Calculated properties

## 2H-CuAlO2 (P63/mmc)
HSEsol results
theoretical electronic band gap: 3.50 eV

## BAlAsSb (R3m)
PET-OMAD-S (machine-learned potential) results
stiffness matrix element C44: 40.85 GPa
ν_H: 0.249
H_V (empirical estimate): 7.262 GPa
longitudinal sound speed in the polycrystalline material: 5.497 km/s
transverse elastic wave velocity in the polycrystal: 3.180 km/s
θ_D from the mean sound velocity: 384.2 K

## Hf₃SSe₅ (P3m1), at 1 GPa
PBE+D3(BJ) results
volumetric strain: -2.664 %

## PdFe₂CoNi₈ (P4/mmm)
revPBE results
magnetic moment per atom: 1.10 μB/atom

## InGaO3 (C2/m)
r2SCAN results
m_e*: 0.21 m_0

## HfSSe, isolated sheet
PBEsol results
conduction band minimum below the vacuum level: 5.06 eV

## CuAu-type MgIn, -2% biaxial strain in the (110) plane
PET-OMat-S (machine-learned potential) results
remark: doubtful: it relaxed to a cell whose proportions differ from the given one's by over 8%
wavenumber of the lowest-lying optical phonon at the Brillouin zone centre (negative if imaginary): 136.6 cm⁻¹

## CSi₇ (Pm)
PBEsol results
ΔE_f: 0.16 eV/atom